Simulation summary

According to GGA-PBEsol, KRb2InCl6 in No. 148 has a C$_{33}$ of 20.31 GPa, a C$_{44}$ of 3.73 GPa, a Poisson's ratio (Voigt–Reuss–Hill average) of 0.392, a polycrystalline longitudinal sound velocity of 2.715 km/s, a shear sound speed (polycrystalline) of 1.144 km/s and a Debye temperature Θ$_{D}$ from the average sound velocity of 122.3 K.
According to rVV10, VSn$_{2}$Se$_{6}$ in No. 148 (remark: not the ground state; doubtful) has a C$_{33}$ of 40.14 GPa, a C$_{44}$ of 7.12 GPa and a Poisson's ratio (Voigt–Reuss–Hill average) of 0.343.
According to GGA-PBEsol, Ag$_{4}$Pd$_{4}$Ge in No. 139 has a C$_{33}$ of 184.4 GPa, a C$_{44}$ of 53.73 GPa, a Poisson's ratio (Voigt–Reuss–Hill average) of 0.377, a polycrystalline longitudinal sound velocity of 4.329 km/s, a shear sound speed (polycrystalline) of 1.927 km/s and a Debye temperature Θ$_{D}$ from the average sound velocity of 259.9 K.
At the r2SCAN meta-GGA level, CuGa3As2Se2 in P-4m2 shows a C$_{33}$ of 105.4 GPa, a C$_{44}$ of 48.68 GPa, a Poisson's ratio (Voigt–Reuss–Hill average) of 0.271, a polycrystalline longitudinal sound velocity of 4.767 km/s, a shear sound speed (polycrystalline) of 2.674 km/s and a Debye temperature Θ$_{D}$ from the average sound velocity of 314.6 K.
According to GGA-PBEsol, Ca4AgZn in P4/mmm has a C$_{33}$ of 43.59 GPa, a C$_{44}$ of 16.93 GPa, a free-carrier plasma energy averaged over all directions of 4.194 eV, a basal-plane Drude plasma energy ħω_p of 4.120 eV, an intraband plasma frequency ω$_{p}$ (E ∥ c) of 4.340 eV and a direction-averaged ρλ of 14.63 10⁻¹⁶ Ω m².
According to GGA-PBEsol, Mg3La3Zn2Al in P-62m has a C$_{33}$ of 83.99 GPa, a C$_{44}$ of 39.28 GPa, a Poisson's ratio (Voigt–Reuss–Hill average) of 0.289, a polycrystalline longitudinal sound velocity of 4.040 km/s, a shear sound speed (polycrystalline) of 2.202 km/s and a Debye temperature Θ$_{D}$ from the average sound velocity of 251.2 K.
According to GGA-PBEsol, CsHgInBr$_{6}$ in No. 149 has a C$_{33}$ of 13.85 GPa, a C$_{44}$ of 4.88 GPa, a Poisson's ratio (Voigt–Reuss–Hill average) of 0.362, a polycrystalline longitudinal sound velocity of 2.060 km/s, a shear sound speed (polycrystalline) of 0.958 km/s and a Debye temperature Θ$_{D}$ from the average sound velocity of 94.78 K.
At the GGA-PBEsol level, V3Ta5 in P4/mmm shows a C$_{33}$ of 285.0 GPa, a C$_{44}$ of 46.47 GPa, a Poisson's ratio (Voigt–Reuss–Hill average) of 0.384, a polycrystalline longitudinal sound velocity of 4.417 km/s, a shear sound speed (polycrystalline) of 1.919 km/s and a Debye temperature Θ$_{D}$ from the average sound velocity of 256.5 K.
According to GGA-PBEsol, LaAu$_{2}$Zn$_{3}$ in No. 191 has a C$_{33}$ of 174.4 GPa, a C$_{44}$ of 40.64 GPa, a free-carrier plasma energy averaged over all directions of 5.234 eV, a basal-plane Drude plasma energy ħω_p of 4.865 eV, an intraband plasma frequency ω$_{p}$ (E ∥ c) of 5.902 eV and a direction-averaged ρλ of 12.14 10⁻¹⁶ Ω m².
At the HSE12 level, Ru$_{2}$CoAl$_{3}$ in No. 123 shows a C$_{33}$ of 397.4 GPa, a C$_{44}$ of 131.5 GPa, a Poisson's ratio (Voigt–Reuss–Hill average) of 0.244, a polycrystalline longitudinal sound velocity of 7.175 km/s, a shear sound speed (polycrystalline) of 4.175 km/s and a Debye temperature Θ$_{D}$ from the average sound velocity of 594.6 K.
At the GGA-PBEsol level, Sr$_{2}$AgMg in No. 123 shows a C$_{33}$ of 31.50 GPa, a C$_{44}$ of 18.84 GPa, a free-carrier plasma energy averaged over all directions of 4.549 eV, a basal-plane Drude plasma energy ħω_p of 4.727 eV, a direction-averaged ρλ of 14.19 10⁻¹⁶ Ω m² and a basal-plane ρλ of 13.39 10⁻¹⁶ Ω m².
At the GGA-PBEsol level, AuInGa$_{2}$ in No. 123 shows a C$_{33}$ of 92.50 GPa, a C$_{44}$ of 8.42 GPa, a free-carrier plasma energy averaged over all directions of 8.826 eV, a basal-plane Drude plasma energy ħω_p of 8.954 eV, an intraband plasma frequency ω$_{p}$ (E ∥ c) of 8.567 eV and a direction-averaged ρλ of 7.920 10⁻¹⁶ Ω m².
According to GGA-PBEsol, CaAlIn5 in P4/mmm has a C$_{33}$ of 59.51 GPa, a C$_{44}$ of 13.81 GPa, a Poisson's ratio (Voigt–Reuss–Hill average) of 0.357, a polycrystalline longitudinal sound velocity of 3.246 km/s, a shear sound speed (polycrystalline) of 1.531 km/s and a Debye temperature Θ$_{D}$ from the average sound velocity of 175.7 K.
At the GGA-PBEsol level, ScHf$_{3}$Zr$_{2}$ in No. 189 shows a C$_{33}$ of 184.3 GPa, a C$_{44}$ of 48.46 GPa, a free-carrier plasma energy averaged over all directions of 3.220 eV, a basal-plane Drude plasma energy ħω_p of 3.395 eV, an intraband plasma frequency ω$_{p}$ (E ∥ c) of 2.837 eV and a direction-averaged ρλ of 19.20 10⁻¹⁶ Ω m².
According to GGA-PBEsol, AgPt$_{2}$Zn$_{2}$Ga$_{2}$ in No. 166 has a C$_{33}$ of 202.5 GPa, a C$_{44}$ of 35.39 GPa, a Poisson's ratio (Voigt–Reuss–Hill average) of 0.354, a polycrystalline longitudinal sound velocity of 4.142 km/s, a shear sound speed (polycrystalline) of 1.968 km/s and a Debye temperature Θ$_{D}$ from the average sound velocity of 263.6 K.
According to GGA-PBEsol, CaRu2GeAs in I4mm has a C$_{33}$ of 166.3 GPa, a C$_{44}$ of 51.72 GPa, a free-carrier plasma energy averaged over all directions of 3.689 eV, a basal-plane Drude plasma energy ħω_p of 3.423 eV, an intraband plasma frequency ω$_{p}$ (E ∥ c) of 4.170 eV and a direction-averaged ρλ of 15.88 10⁻¹⁶ Ω m².
At the GGA-PBEsol level, ZrTi$_{3}$O$_{2}$S$_{2}$ in No. 156 shows a C$_{33}$ of 277.9 GPa, a C$_{44}$ of 117.7 GPa, a Poisson's ratio (Voigt–Reuss–Hill average) of 0.311, a polycrystalline longitudinal sound velocity of 7.199 km/s, a shear sound speed (polycrystalline) of 3.773 km/s and a Debye temperature Θ$_{D}$ from the average sound velocity of 542.2 K.
According to GGA-PBEsol, Nb3V3C2N4 in P3m1 has a C$_{33}$ of 507.5 GPa, a C$_{44}$ of 160.2 GPa, a Poisson's ratio (Voigt–Reuss–Hill average) of 0.282, a polycrystalline longitudinal sound velocity of 8.419 km/s, a shear sound speed (polycrystalline) of 4.636 km/s and a Debye temperature Θ$_{D}$ from the average sound velocity of 721.1 K.
According to GGA-PBEsol, Ti$_{3}$Mo$_{3}$IrCu in No. 146 has a C$_{33}$ of 309.6 GPa, a C$_{44}$ of 120.8 GPa, a Poisson's ratio (Voigt–Reuss–Hill average) of 0.306, a polycrystalline longitudinal sound velocity of 5.978 km/s, a shear sound speed (polycrystalline) of 3.159 km/s and a Debye temperature Θ$_{D}$ from the average sound velocity of 428.5 K.
At the GGA-PBEsol level, BaMgGaSn$_{2}$ in No. 119 shows a C$_{33}$ of 56.68 GPa, a C$_{44}$ of 7.02 GPa, a free-carrier plasma energy averaged over all directions of 4.135 eV, a basal-plane Drude plasma energy ħω_p of 3.330 eV, an intraband plasma frequency ω$_{p}$ (E ∥ c) of 5.395 eV and a direction-averaged ρλ of 19.87 10⁻¹⁶ Ω m².
At the rVV10 level, Sn2TiTe6 in P-3m1 shows a C$_{33}$ of 39.66 GPa, a C$_{44}$ of 6.96 GPa and a Poisson's ratio (Voigt–Reuss–Hill average) of 0.351.
According to GGA-PBEsol, ScZn$_{2}$BiO$_{6}$ in No. 146 has a C$_{33}$ of 218.2 GPa, a C$_{44}$ of 59.42 GPa, a Poisson's ratio (Voigt–Reuss–Hill average) of 0.326, a polycrystalline longitudinal sound velocity of 5.986 km/s, a shear sound speed (polycrystalline) of 3.044 km/s and a Debye temperature Θ$_{D}$ from the average sound velocity of 448.4 K.
According to GGA-PBEsol, Y$_{2}$ZnAl$_{3}$ in No. 194 has a C$_{33}$ of 124.7 GPa, a C$_{44}$ of 53.36 GPa, a Poisson's ratio (Voigt–Reuss–Hill average) of 0.220, a polycrystalline longitudinal sound velocity of 5.761 km/s, a shear sound speed (polycrystalline) of 3.450 km/s and a Debye temperature Θ$_{D}$ from the average sound velocity of 422.7 K.
According to GGA-PBEsol, Hf$_{2}$Sn in No. 140 has a C$_{33}$ of 237.4 GPa, a C$_{44}$ of 75.47 GPa, a free-carrier plasma energy averaged over all directions of 3.529 eV, a basal-plane Drude plasma energy ħω_p of 2.740 eV, an intraband plasma frequency ω$_{p}$ (E ∥ c) of 4.727 eV and a direction-averaged ρλ of 21.18 10⁻¹⁶ Ω m².